| compound | space group | case | method | ionization potential (IP) [eV] |
|---|---|---|---|---|
| YKS2(11-20) surface | No. 166 | 8.1 Å film | PBEsol | 4.73 |
| Sn2HfS6 | No. 148 | sheet, 2 layers | r²SCAN+rVV10 | 7.15 |
| ordered Hf0.5Ti0.5O2(100) surface | No. 12 | 5.0 Å film | PBEsol | 5.99 |
| HfSiO4 | I41/amd | (110) surface, 4.6 Å film | PBEsol | 7.86 |